DFT results

We ran r2SCAN+rVV10 on one N2 molecule in amorphous GeO2 (at one cell's lowest site, centred 2.89 Å from the nearest atom of the undisturbed glass, closest contact N to O 2.94 Å, at rest) (remark: a learned potential made the glass) and found that its highest harmonic frequency of the guest (host atoms fixed) is 2490 cm⁻¹, its 2nd highest harmonic vibrational wavenumber of the guest in the rigid glass is 120 cm⁻¹, its 3rd highest guest harmonic frequency in the frozen-host approximation is 120 cm⁻¹, its 4th highest guest harmonic frequency in the frozen-host approximation is 110 cm⁻¹ and its 5th highest guest harmonic frequency in the frozen-host approximation is 60 cm⁻¹.
We ran r2SCAN+rVV10 on one H2O molecule in non-crystalline GeSe2 (at one cell's bottleneck, in a ring of 10 Ge and 10 Se atoms, centred 2.46 Å from the nearest atom of the undisturbed glass, closest contact H to Se 2.33 Å, at the transition state) (remark: a learned potential made the glass; one of the path's saddles is unconfirmed, so the barrier may be too low) and found that its 7th highest guest harmonic frequency in the frozen-host approximation is 200 cm⁻¹ and its 8th highest guest harmonic frequency in the frozen-host approximation is 110 cm⁻¹.
We ran r2SCAN+rVV10 on one NO molecule in Si22C22O33H66 model of organosilicate glass (SiCOH) with a methyl-to-silicon ratio of 1 (energetically preferred site in one glass model, centered 2.36 Å from the nearest atom of the unperturbed network, closest approach O–H at 2.67 Å, guest at rest) (remark: the glass is a bond-switching model; the search can miss sites where the gas takes an electron or reacts) and found that its highest harmonic frequency of the guest (host atoms fixed) is 1970 cm⁻¹, its 2nd highest harmonic vibrational wavenumber of the guest in the rigid glass is 130 cm⁻¹, its 3rd highest guest harmonic frequency in the frozen-host approximation is 110 cm⁻¹, its 4th highest guest harmonic frequency in the frozen-host approximation is 90 cm⁻¹, its 5th highest guest harmonic frequency in the frozen-host approximation is 60 cm⁻¹ and its 6th highest guest harmonic frequency in the frozen-host approximation is 50 cm⁻¹.
We ran r2SCAN+rVV10 on one He atom in non-crystalline Sc2O3 (at one cell's bottleneck, in a ring of 3 Sc and 3 O atoms, centred 1.82 Å from the nearest atom of the undisturbed glass, closest contact He to Sc 1.92 Å, at the transition state) (remark: a learned potential made the glass) and found that its highest harmonic frequency of the guest (host atoms fixed) is 900 cm⁻¹ and its 2nd highest harmonic vibrational wavenumber of the guest in the rigid glass is 690 cm⁻¹.